DFT results

formula	system	method	shortest bond from adsorbate Zr to surface Ni [Å]
Zr(NMe2)4 adsorbed on bare Ni(111)	molecular adsorption, coverage 1.20 nm⁻²	vdW-DF2	2.66